Calculations on a Ga atom (neighbours O at 1.83, 1.83 and 1.88 Å; nearest metal Ga at 3.14 Å; 1.73 Å from the defect) with the most spin in its sphere at an O vacancy (charge +1; the missing O was bonded to 2 Ga and 2 Zn; nearest metals Ga at 1.7 Å, Zn at 2.1 Å, Zn at 2.3 Å, Ga at 2.6 Å and Zn at 3.5 Å) in InGaZnO4 (amorphous, low density, 5.24 g/cm³) with HSE06 on r2SCAN geometries (remark: a learned potential made the glass; the structure isn't a minimum in HSE06; this form is never the stable one in HSE06) yield a s-orbital spin population in the atom's PAW sphere of 0.100 electrons, a l = 1 projected spin population in the atom's PAW augmentation sphere of 0.105 electrons and a l = 2 spin population in the atom's PAW augmentation sphere of 0.010 electrons.